TaMoSi$_2$C$_4$ [P3m1, trigonal], P3m1 configuration, 10% heteroatomic pairs | HSE06 (remark: doubtful: it includes the strain energy of another functional's geometry) | total energy minus that of the P3m1 configuration in which 20% of pairs are unlike: 6.383 meV atom⁻¹
Hf$_2$ZrSiC$_4$ [P3m1, trigonal], P3m1 configuration, 30% heteroatomic pairs | SevenNet-0 (machine-learned potential) | total energy minus that of the P3m1 configuration in which 20% of pairs are unlike: 3.933 meV atom⁻¹